First-principles data

A sheet of VCl3 (+4.5% biaxial strain in its plane) was studied in DFT-PBEsol, where its workfunction equals 5.72 eV.

Within DFT-PBEsol, a freestanding sheet of AlSb (aluminum antimonide) (-0.75% uniaxial strain in its plane, at right angles to a shortest lattice vector) is found to have a workfunction of 4.19 eV.

A sheet of In6GeSSe4 was studied in DFT (LDA) (remark: doubtful), where its workfunction equals 4.75 eV.

Within DFT-PBE, a freestanding sheet of HgSiCSe (+3% biaxial strain in its plane) (remark: doubtful) is found to have a workfunction of 4.26 eV.

Within DFT-PBE, a sheet of PTeAsSe2 (+1.5% uniaxial strain in its plane, at right angles to a shortest lattice vector) is found to have a workfunction of 4.65 eV.

Within DFT (LDA), a freestanding sheet of Ge3S2Te3Se (remark: doubtful) is found to have a workfunction of 5.14 eV.

Within DFT-PBE, a freestanding sheet of VGe2As (-0.5% biaxial strain in its plane) is found to have a workfunction of 4.42 eV.

A freestanding sheet of NbSe2 (niobium diselenide) was studied in DFT (LDA), where its workfunction equals 5.77 eV.